Compound & Symmetry & Method & Energy of formation [eV/atom] \\
\hline
FeRu$_{3}$ & Pmm2, orthorhombic & r2SCAN meta-GGA & 0.08 \\
Na$_{2}$Cu$_{2}$PoO$_{6}$ & C2/m, monoclinic & r²SCAN+U & -1.17 \\
LaRhAs$_{2}$ & Cmcm, orthorhombic & r2SCAN meta-GGA & -1.13 \\
ZnFe$_{2}$AsO$_{4}$ & C2/c, monoclinic & r²SCAN+U & -1.10 \\
CaZnSb2 & I4/mmm & r²SCAN+rVV10 & -0.61 \\
Cs$_{2}$PbGeO$_{4}$ & Pmmn, orthorhombic & r2SCAN meta-GGA & -1.69 \\
RbNaAl2Si2 & P4mm & r2SCAN meta-GGA & -0.12 \\
Co$_{3}$MnS$_{4}$ & P$\bar{4}$3m, cubic & r2SCAN meta-GGA & -0.53 \\